Computed values

According to r²SCAN, CsPtNpO6 [Imma] has an average net Bader charge per Cs atom of 0.91 e, an average net Bader charge per Pt atom of 1.87 e, an average net Bader charge per Np atom of 2.87 e and an average net Bader charge per O atom of -0.94 e. According to r2SCAN+rVV10 shifted to the HSE06 gap, Na4EuSi2Se6 [C2] has a refractive index n for 589 nm light polarised normal to (001) of 2.10, a refractive index for 589 nm light polarised parallel to the b-axis of 2.26 and an index of refraction along a at a wavelength of 589 nm of 2.26. At the r2SCAN+rVV10 level, C$_{4}$H$_{24}$B$_{2}$MgN$_{4}$ [P2$_{1}$2$_{1}$2] shows an effective mass of electrons along the crystallographic a axis of 0.88 m₀, a m$_{e}$* along c of 1.0 m₀ and a m$_{e}$*[010] of 1.6 m₀. According to r²SCAN, Fe$_{4}$Pd$_{15}$Sb [P4/mmm] has an E$_{f}$ of -0.20 eV per atom. At the r2SCAN+rVV10 level, C$_{11}$H$_{12}$Cl$_{2}$N$_{2}$OS [P-1] shows an electron DOS mass m$_{de}$ of 13 m₀, a N$_{c}$ at room temperature of 1.2e+21 cm⁻³, an energy distance from the lowest conduction band to the next of 0.02 eV, a hole effective mass of 13 m₀, a hole density-of-states effective mass of 12 m₀ and a N$_{v}$ at room temperature of 9.8e+20 cm⁻³. At the HSE level, Nd$_{2}$O$_{2}$(O$_{2}$) [C2/m] (remark: 4f levels left out) shows a calculated band gap E$_{g}$ of 5.26 eV. According to r²SCAN, Ba$_{2}$Pd$_{4}$CuGe$_{3}$ [P-4m2] has a bare plasma frequency ω$_{pl}$ of 4.32 eV, an rms band velocity at the Fermi level of 5.40 ×10⁵ m/s, a ρ$_{0λ}$ product of 14.6 ×10⁻¹⁶ Ω m², a min. plasma freq. of 2.93 eV, a maximum plasma frequency of 4.86 eV and a resistivity–mean free path product along the best axis of 11.4 ×10⁻¹⁶ Ω m². At the r2SCAN+rVV10 level, NiMn$_{2}$Se$_{3}$ [P2$_{1}$/m] (remark: metallic, and in good metals electrons carry most of the heat) shows a Pugh's ductility index (B/G) of 1.60, a longitudinal sound velocity of 3.59 km/s, a transverse elastic wave velocity v$_{t}$ of 2.09 km/s, a mean acoustic wave velocity of 2.32 km/s, a Θ$_{D}$ of 258 K and a κ$_{L}$,min of 0.60 W/m·K.